First-principles data

## CuN3C3H4Cl (P-1), Cu_i⁰, 24-atom simulation cell
r²SCAN0 results
remark: doubtful
calculated widest band gap in the vicinity of the Fermi level: 2.296 eV

## SnPt6Ba2Ge (C2/m), H_i⁰, 30-atom cell, chemical potentials of the pure elements
BLYP results
remark: doubtful: it includes the strain energy of another functional's geometry
ΔE_f: 0.2 eV

## InSc3C (R-3m), B_C, sublattice concentration 1/7
hybrid DFT (HSE06) results
energy of substitution: 1.7 eV

## Au2LaCa2 (P4/mbm), (101) surface plane, film thickness 7.6 Å
hybrid DFT (HSE06) results
E_vac − E_F: 2.9 eV

## HfLaNO2 (I212121), P_N, sublattice concentration 1/6
DFT (r2SCAN) results
remark: doubtful
energy of substitution: 2.6 eV

## HgZn5Cd2S2Te6 (Amm2)
SevenNet-0 (machine-learned potential) results
G_H: 13.01 GPa
Young's modulus (Voigt–Reuss–Hill average): 35.38 GPa
maximum phonon frequency at Γ (simulation cell): 233.6 1/cm
mixing energy relative to CdHg3STe3 and CdZn3STe3 in the Pmm2 structure: -0.622 meV/atom
polycrystalline Poisson's ratio ν (Hill average): 0.360
polycrystalline longitudinal sound velocity: 3.264 km/s

## VSe2, I_Se in a sheet, 4.17% I doping
HISS results
total magnetic moment per cell: 13 μ_B
maximum local spin moment: 1.787 μ_B

## Au4Fe, (101)-oriented film, approximately 8 Å thick, {551} in cubic notation, with copper replacing the outermost gold
hybrid DFT (HSE06) results
E_vac − E_F: 4.6 eV

## Sn7MgO8 (Amm2)
SevenNet-0+D3(BJ) (machine-learned potential) results
remark: without LO-TO splitting
ω_max(Γ): 504 1/cm

## BeRbF3 (P212121), (001) surface plane, film thickness 18.8 Å
hybrid DFT (HSE06) results
CBM depth below vacuum: 0.5 eV

## ThCd2 (P6/mmm), (10-11) surface, 15.9 Å film
hybrid DFT (HSE06) results
calculated VBM–CBM gap: 0.0 eV

## TaRuRhGa (I-4m2), (100) surface, 10.3 Å film
DFT (r2SCAN) results
near-Fermi-level density of states (DOS, window half-width ≈ 0.2 eV): 0.623 states/eV per atom